AlGa2In3P6 (space group Cm) (+2% uniaxial strain along [100]) was studied in r2SCAN, where its distance from Ga to its farthest first-shell neighbor equals 2.438 angstrom and its ⟨ε⊥⟩ equals -0.431 %.
Ti2NbN3 (space group Cmmm) was studied in PBEsol, where its atomic volume equals 9.7 Å3/atom.
Nb2W (space group Fmmm) was studied in SCAN, where its computed bandgap energy equals 0.00 eV.
Within PBEsol, Zn3Mn (space group P4/mmm) (+1.6% biaxial strain in the (001) plane) is found to have an electronic density of states near the Fermi level (within about 0.4 eV) of 0.418 states/eV per atom and a largest local spin magnetic moment μ_spin of 3.115 μ_B. In the lab, unstrained Zn3Mn (α) shows an ordered moment of 2.5 μB (for Mn, neutron diffraction).
Within rev-vdW-DF2, TaMoS2Se2 (space group P-6m2) is found to have an E_f of -0.98 eV per atom.
Within PBE, AlRhRu (space group I4mm) (on the lattice of RuCuAl) is found to have a computed bandgap energy of 0.00 eV.
CdPbTe2 (space group P3m1) (at 2 GPa) was studied in HSE06, where its computed bandgap energy equals 0.78 eV.
TiHfSrBaO6 (space group Pmmm) (-3% uniaxial strain along [001]) was studied in MACE-MPA-0+D3(BJ) (machine-learned potential), where its total energy per atom referenced to zero strain equals 10.50 meV per atom and its tension-positive uniaxial stress equals -8.528 GPa.